{"compound": "GeLa3S2(11-20)", "space_group": "P-3m1", "system": "4.2 Å thick", "method": "SOGGA", "remark": "doubtful", "density of states within about 0.2 eV of the Fermi energy [states/eV per atom]": 0.479}